DFT results

r²SCAN on HSE06 geometries predicts that a zirconium-for-hafnium substitution neighboring a sulfur-for-oxygen substitution in m-hafnium(IV) oxide (charge -1, spin 1/2, on the O site with 3 Hf at a mean 2.08 Å, about C1 symmetry, nucleus: Hf with 7 O at 2.05 to 2.26 Å, 5.6 Å from the atom with the most spin) (remark: hardly checked against measurements for such a metal; the isotropic part lacks core polarization) has an isotropic ¹⁷⁷Hf hyperfine coupling a of 7.20 MHz and an axial ¹⁷⁷Hf hyperfine coupling b (A∥ = a + 2b) of -0.18 MHz.